r2SCAN+rVV10 predicts that a 2D sheet of HfTaS₂Se₂ has a N(E) within ~0.4 eV of EF of 0.359 states/eV per atom. HSE predicts that the Kᵢ⁰ defect in KCrS₂ [R3m] (28-atom cell) has a calculated largest Eg near the Fermi energy of 2.171 eV, a calculated electronic gap between occupied and empty levels of 0.000 eV, a net spin magnetic moment per cell of 22 Bohr magnetons and a highest spin moment of any atom of 3.307 Bohr magnetons. HSE gives the (110) surface of In2SbSe [P4/mmm] (11.9 Å film) a calculated bandgap of 0.00 eV. r²SCAN predicts that the Fᵢ⁰ defect in Rb₂TcF₆ [P3̄m1] (27-atom cell) has a max. displacement of host atoms of 1.497 Å.